According to r2SCAN on HSE06 geometries, the N_{O}–H_{i} pair in periclase (magnesia) (charge +1, spin 1/2, about Cs symmetry, nucleus: O with 6 Mg at 2.10 to 2.16 Å and 1 H at 2.15 Å, 2.91 Å from the atom with the most spin, mean of 2 alike) (remark: in a test radical the isotropic part was over 25% off the all-electron value) has an isotropic ¹⁷O hyperfine coupling a of -3.72 MHz and an axial ¹⁷O hyperfine coupling b (A∥ = a + 2b) of -4.78 MHz.